Q: What does HSE06 give for MnNi2Ga (P4/mmm) (remark: doubtful: it relaxed to a cell whose proportions differ from the given one's by over 8%; without LO-TO splitting)?
A: The highest-frequency Γ mode without LO–TO splitting is 272 cm⁻¹.